Hf2 P1 Zr1 in P4_2/n, no. 86 by r²SCAN → calculated bandgap energy 0.00 eV
Ca1 Sb2 Te4 in R-3m, no. 166 by HSE06 → calculated bandgap energy 1.05 eV